amorphous In-Zn oxide (In:Zn = 1:5), O atom (bonded to 4 Zn; 2.61 Å from the defect) at an O vacancy holding one H (charge +1; as H on metal; the missing O was bonded to 4 Zn; nearest metals Zn at 1.9 Å, Zn at 2.0 Å, Zn at 2.2 Å, Zn at 2.3 Å and Zn at 2.7 Å) by DFT (r2SCAN) (remark: not checked against measurements; a learned potential made the glass; without the cell's charged background, about 0.2 eV higher per unit of positive charge; with the core hole its sign may differ) => ΔE_B(O 1s, initial state) with respect to the pristine-film O average -0.02 eV, initial-state ΔBE(O 1s) vs. the same atom without the defect 0.17 eV
carbon in Fd-3m, #227, (Be_C + Si_C) complex, lowest-energy configuration for each charge state by hybrid DFT (HSE06) => lowest eigenvalue of the elastic dipole tensor in charge state 0 (positive for lattice expansion) -0.1 eV, middle principal value of the elastic dipole tensor P_ij at q = 0 (positive = expands the crystal) 37.7 eV, elastic dipole tensor, max. principal value (q = 0, > 0 for expansion) 37.7 eV
clean Pd(111), reaction AlMe3 → AlMe2* + Me* (dissociative adsorption), slab model with a 1.05 nm² lateral cell by r²SCAN+rVV10 (remark: this method missed its lab check on barriers; r2SCAN+rVV10's magnetism here may be an artefact) => transition-state energy relative to the adsorbed state 0.07 eV, E_TS − E(separated reactants) -2.13 eV, activation energy of the reverse reaction 0.29 eV
periclase (magnesia), Nb_Mg, spin state with total moment 2 μB for defect charge +1 and 3 μB for defect charge 0 by HISS (remark: such values missed their lab check) => free-to-bound emission linewidth at 0 K (electron capture in charge state +1) 0.78 eV
titanium monoaluminide in P4/mmm, #123, V_Al–He complex, 5 Ti and 7 Al around He, after a single Ti atom has migrated from its regular site to one normally occupied by Al by DFT (r2SCAN) (remark: run without spin, though r2SCAN would give the crystal moments) => Bader charge on He -0.11 e, He Bader volume 6.4 Å^3
gaseous MoOS, name: oxosulfidomolybdenum by binary-encounter-Bethe (BEB) theory on Hartree-Fock orbitals with an ωB97M-V threshold (remark: not checked against measurements) => Maxwellian electron-impact ionization rate coefficient at T_e = 2 eV 3.9e-16 m³/s, Maxwellian electron-impact ionization rate coefficient at T_e = 3 eV 2.7e-15 m³/s
bare Al(111), W atom (bonded to 6 F, and to Al of the surface) of intact adsorbed WF6, coverage 0.91 per nm² by PBEsol ΔSCF on r²SCAN+rVV10 geometries (remark: its lab check passed, but had no case like this; partly dissociated, with a bond stretched by over 18%; its calibration, in a metal, may not carry over; at best metastable, as a reacted form is lower; about the mean of a spin-split line; less sure for a transition metal in a compound) => BE(W 4f7/2) relative to the Fermi edge with single-line experimental calibration 33.28 eV
gas-phase oxidative addition Rh(hfac)(CO)2 + N2H4 → Rh(hfac)(NH2)2(CO)2, hfac: hexafluoroacetylacetonate by PBE0-D3(BJ)//ωB97X-D3(BJ) (remark: the same calculation in ωB97M-V missed its lab check on activation energies; spin-contaminated) => singlet TS enthalpy relative to isolated reactants (T = 298 K) 188.9 kJ/mol
Mg on Cu's site in amorphous Cu50Zr50, mean over sites by PBEsol on r²SCAN geometries (remark: not checked against measurements; a learned potential made the glass; only 1 site gave a value; sites were chosen for an easy hop of the host's atom) => dopant–vacancy pair binding energy, adjacent Cu vacancy, positive if attractive 0.43 eV
amorphous In2O3 (a-In2O3), O atom (bonded to 3 In at 2.08 to 2.23 Å), defect-free, melt-quenched sample 7 by LAK on r²SCAN geometries (remark: such values missed their lab check; a learned potential made the glass) => ¹⁷O quadrupole coupling constant (C_Q) -3.32 MHz
single TiOBr2 sheet adopting the NbOI2 crystal structure, structure relaxed starting from a polar configuration by r²SCAN+rVV10 (remark: not checked against measurements) => shortest Ti-O bond distance (Ti coordination number 6) 1.69 Å, max. Ti-O distance (Ti CN = 6) 2.06 Å, Ti–Br bond length for Ti in 6-fold coordination 2.58 Å
Ti at the Ir/TaN coincidence phase boundary, (111) plane of Ir against the Ta-terminated (0001) plane of WC-type TaN, one solute atom per 1.02 nm², with TaN strained 2.7% and 2.7% to fit a 16:13 surface-cell match at 13.9° rotation by DFT (r2SCAN) (remark: not checked against measurements; an idealized interface, with no sites tried inside the TaN; the host has moments that may be an artifact; the conductor would break within itself first) => solute segregation energy to the free TaN fracture surface relative to a substitutional site in bulk Ir (negative if bound) 2.43 eV
unsupported 6-cation-layer slab model of the (100) surface of cubic fluorite CeO2 (Fm-3m), both surfaces substituted, each with 1 × (3 O → 2 N) per 29 Å² by r²SCAN+rVV10 (remark: not checked against measurements) => average bond length in cation layer 1 from the surface (averaged over both surfaces) 2.200 Å, average bond length in cation layer 2 from the surface (averaged over both surfaces) 2.366 Å, average bond length in cation layer 3 from the surface (averaged over both surfaces) 2.349 Å
otherwise H-covered GaN(0001), reaction N2H4(g) + CH3* → N2H3* + CH4(g) (exchange with a surface group; the molecule's H atom bonds to the surface group's C atom, and the rest of the molecule stays on the surface) at a surface Ga atom, H on three top atoms in four, a neighbouring Ga bears H, 1.05 nm² cell by HSE06-D3(BJ)//r²SCAN+rVV10 (remark: not checked against measurements) => transition-state energy relative to the adsorbed state 1.56 eV, E_TS − E(separated reactants) -0.72 eV, E_b,rev referenced to the adsorbed products 1.08 eV
titanium disilicide in Cmcm, #63, Ar_i, competing low-energy geometry, Ar_Si plus the kicked-out Si in an off-lattice position, Ar coordination: 2 Ti + 7 Si, d(Ar–nearest ideal Si site) = 0.69 Å by DFT (r2SCAN) => Bader charge on Ar -0.30 e, Ar Bader volume 14.4 Å^3
wurtzite aluminium nitride in P6_3mc, #186, (C_N + C_N) complex, charge +3, spin 1/2, about Cs symmetry, nucleus: C with 1 C at 1.34 Å and 2 Al at 2.05 to 2.24 Å, part of the defect and with the most spin by hybrid DFT (HSE06) => smallest-magnitude principal component of the carbon-13 HFC tensor -6.33 MHz, A(¹³C) principal value (second largest in magnitude) -7.35 MHz, A(¹³C) principal value (largest in magnitude) 86.0 MHz, core-polarization correction to the ¹³C Fermi-contact hyperfine coupling -34.9 MHz
free-standing (101) slab of polar orthorhombic (Pca21) HfO2 with 12 cation layers, P ∥ c, 1×2 cell, 1 O²⁻ moved (P− face → P+ face) per 73 Å² by one-shot HSE06 on r²SCAN+rVV10 orbitals and geometries (remark: not checked against measurements; the bare film is only metastable) => reaction energy per pair of charges placed on the surfaces, relative to the clean slab (negative if favourable) -2.643 eV, ionisation potential shift relative to the clean slab (measured from the bulk valence band maximum, averaged over the two faces) 0.10 eV
fluorinated (110) surface of rutile SnO2 bearing 9.3 F atoms per nm², reaction SnH4* → Sn vacancy + SnH4(g) at a top Sn atom (originally bonded to 5 O and 1 F), periodic surface cell, 1.29 nm² in area by ωB97M-V//r²SCAN+rVV10 (remark: not checked against measurements; a state may be metastable; sensitive to the slab's thickness; the last uptake includes an O atom's return to its site) => energy required for desorption of the etch product 1.02 eV
non-crystalline AlOF, ligand transfer F* + HBr → Br* + HF, which hands Br to a top Al atom (originally bonded to 4 F and 2 O), periodic surface cell, 1.39 nm² in area by HSE06-D3(BJ)//r²SCAN+rVV10 (remark: not checked against measurements; one site of one small amorphous model; the starting site has a lower form) => adsorption energy E_ads prior to reaction, with negative values for exothermic adsorption -0.61 eV, energy of reaction between the separated reactants and the separated products 0.17 eV, energy change from the separated reactants to the products as adsorbed, desorption not included 0.12 eV, energy of the desorbed gaseous product relative to its adsorbed state 0.05 eV
β-Si3N4(0001) with 6.0 Si-H and 6.0 NH per nm², O atom (in HO2; bonded to O, and to Si of the surface) of reacted O2 (turned into HO2 (with H from the slab, on Si)), adsorbed at an areal density of 0.67/nm² by PBEsol ΔSCF on r²SCAN+rVV10 geometries (remark: its lab check passed, but had no case like this; other products may be lower; less sure, as electrons probably drifted into a level that the hole pulls down) => O 1s core ionization energy (relative to the vacuum level of the surface with no adsorbate, calibrated using one experimental peak) 537.32 eV
SiH3OC(CH3)(CHC(CH3)(O)) adsorbed on Ni/Si-terminated NiSi(010) (axes b < a < c) by optB88-vdW//rev-vdW-DF2 (remark: the same calculation in rev-vdW-DF2 missed its lab check; a lower, chelated state may have been missed) => ΔE_ads (negative for stable adsorption) -2.91 eV, reaction energy of formation from gaseous CH4, H2O, SiH4 and H2 2.08 eV
Nb4N3 in I4/mmm, #139, V_Nb–B complex, most stable of the nonequivalent Nb vacancy sites by DFT (r2SCAN) (remark: not checked against measurements; a site further from the vacancy may bind it more) => base-10 logarithm of the number of vacancies per host atom needed to bind half of the boron atoms at 100 °C -2.3, base-10 logarithm of the number of vacancies per host atom needed to bind half of the boron atoms at 400 °C -1.7, base-10 logarithm of the number of vacancies per host atom needed to bind half of the boron atoms at 800 °C -1.4
reaction MoCp(CO)2(NO)* → MoCp(CO)2* + NO* on Mo(321) precovered with 1.8 (Cp) per nm², slab area 1.67 × 10⁻¹⁴ cm² per cell by rev-vdW-DF2 (remark: the saddle has no imaginary mode on a rigid slab) => d_TS(Mo-N), breaking bond 3.02 Å, net adsorbate charge at the transition state from Bader analysis -3.63 e, change in forward activation energy on including zero-point energy -0.01 eV
vanadium aluminium carbide in P6_3/mmc, #194, Fe_Al by DFT (r2SCAN) => μ(Fe) 2.85 Bohr magnetons, trace of the relaxation volume tensor -1.0 Å^3, minimum Fe-V distance 2.72 Å, minimum Fe-Al distance 2.82 Å
HfZrO4 in Pc, C on O's site, on the O site with 2 Hf + 2 Zr neighbours at a mean 2.19 Å, and after taking an electron on the O site with 2 Hf + 2 Zr neighbours at a mean 2.19 Å, net spin 0 μB at charge +4 and 1 μB at charge +3, in a metastable form at charge +3 by hybrid DFT (HSE06) (remark: it has rearranged away from the named sites; such energies were too low in their lab check) => vertical defect-to-conduction-band transition energy, initial charge +3 2.67 eV
Si2N2O in Cmc21, Co on Si's site, charge 0, spin 5/2, about C1 symmetry, nucleus: N with 2 Si at 1.71 to 1.72 Å and 1 Co at 1.84 Å, 1.84 Å from the atom with the most spin by DD-PBE0 on HSE06 geometries (remark: the sign means little, as η is near 1) => ¹⁴N quadrupole coupling constant e²qQ/h 0.28 MHz
molybdenum monophosphide in P-6m2, #187, freestanding 3.02 nm (0001) film, 19-atomic-layer slab, Mo termination on both surfaces, ordered H overlayer adsorbed on the upper one at a coverage of 5.5 atoms/nm², 300 K, current ∥ [1-100] by RPBE on rescaled r²SCAN geometries (remark: not checked against measurements) => width-normalised Sharvin conductance G_Sh/W 21.9 G₀/nm, specific ballistic conductance G_b/A 0.559 ×10¹⁵ S/m², ratio of ballistic conductance per cross-sectional area to that of the bulk 0.937, conductivity normalised by its bulk value at the same constant τ 0.644, ballistic conductance ratio G/G_clean (same crystallographic direction) 0.929
monolayer of NbOI2-type NbOFCl (Cl and F on alternate bridges, with the metals paired across Cl), structure relaxed starting from a polar configuration by DFT (LDA) (remark: not checked against measurements; it has no polar well; another form is lower than the polar one) => calculated energy band gap 0.4 eV
3C-carborundum, Cu_C, neutral charge state, spin magnetic moment 3 μ_B by HSE06 (partly with r²SCAN force constants) + T-matrix and Boltzmann transport (remark: the same calculation in r2SCAN missed its lab check; leaves out scattering by the defect's spin or reorientation; may not be converged in the phonon mesh; from a small supercell, whose images affect the defect strongly) => concentration of defects at which the phonon thermal conductivity at 300 K falls by 10% 2.2e+18 cm^-3, concentration of defects at which the phonon thermal conductivity at 300 K falls by 50% 5.2e+19 cm^-3
the reaction CH2C(O)O* + O* → CHC(O)O* + OH* on Ir(100) by r²SCAN+rVV10//rev-vdW-DF2 (remark: not checked against measurements) => surface reaction energy ΔE, each adsorbate in its own cell -0.24 eV
near-interfacial V_O in an amorphous La2O3/SiO2 bilayer, both layers amorphous, 4.9 Å from interface 2 in a-La2O3, coordinated by 4 La by hybrid DFT (HSE06) (remark: one site in one model; the glass itself may hold the carrier; the defect moves or rebonds away from this site; a lower structure may be missing; this method missed its lab check) => defect level (+2/+1) above E_V of a-La2O3 3.95 eV, CTL (+2/+1) depth below the a-La2O3 CBM 0.77 eV, defect level (+2/+1) above E_V of a-SiO2 6.03 eV, CTL (+2/+1) depth below the a-SiO2 CBM 1.44 eV
gas-phase ligand exchange Cu(acac)2 + Si2H6 → CuH(acac) + CH3C(O)CHC(CH3)OSiH2SiH3, acac: acetylacetonate by transition-state theory with Eckart tunneling on ωB97M-V//ωB97X-D3(BJ) (remark: not checked against measurements; a lower saddle may exist) => log10 of the per-collision reaction probability at 100 °C in the high-pressure limit -17.0, log10 of the per-collision reaction probability at 200 °C in the high-pressure limit -14.6, log10 of the per-collision reaction probability at 300 °C in the high-pressure limit -13.0, log10 of the per-collision reaction probability at 400 °C in the high-pressure limit -11.9